[an optimally tuned hybrid (PBE-based)] tantalum dioxide chloride in #63: tuned short-range Fock exchange fraction α = 44.0 %, Wannier spread Ω of the orbital used for tuning = 1.40 Å²
[an optimally tuned hybrid (PBE-based)] eulytine-type bismuth orthogermanate: tuned short-range Fock exchange fraction α = 24.9 %, Wannier spread Ω of the orbital used for tuning = 1.00 Å²
[an optimally tuned hybrid (PBE-based)] Rb3YBr6 in R3: tuned short-range Fock exchange fraction α = 51.5 %, Wannier spread Ω of the orbital used for tuning = 1.78 Å²
[an optimally tuned hybrid (PBE-based)] CsAlH2 in Cmcm: tuned short-range Fock exchange fraction α = 30.4 %, Wannier spread Ω of the orbital used for tuning = 5.04 Å²